Simulation summary

Task: estimate the r2SCAN+rVV10 result for a free-standing (101) film of 8 cation layers cut from polar orthorhombic (Pca21) Hf0.5Zr0.5O2 (polar axis c, Hf and Zr in alternate planes, with 1 × (F⁻ added on the positive face and O replaced by F on the negative face) per 37 Å² cell) (remark: not checked against measurements).
Answer: mean cation–anion bond length in cation layer 7 (numbered from the positively polarized face) 2.137 Å and mean cation–anion bond length in cation layer 8 (numbered from the positively polarized face) 2.055 Å

Task: estimate the r2SCAN+rVV10 result for a polar o-phase (Pca21) HfO2 (011) film with 8 layers of metal ions and vacuum on both sides (polarization axis c, +3% applied biaxial strain, 1 OH⁻ bound to the positively poled surface and as many H⁺ to the negatively poled one per 39 Å² cell) (remark: not checked against measurements).
Answer: mean cation–anion bond length in cation layer 7 (numbered from the positively polarized face) 2.152 Å and mean cation–anion bond length in cation layer 8 (numbered from the positively polarized face) 2.090 Å

Task: estimate the r2SCAN+rVV10 result for a polar o-phase (Pca21) ZrO2 (101) film with 8 layers of metal ions and vacuum on both sides (polar axis [001], adsorbed species: OH⁻ (positive face) and H⁺ (negative face), 2 each per 37 Å²) (remark: not checked against measurements; it may have no barrier to the lower form; only metastable).
Answer: mean cation–anion bond length in cation layer 7 (numbered from the positively polarized face) 2.134 Å and mean cation–anion bond length in cation layer 8 (numbered from the positively polarized face) 2.087 Å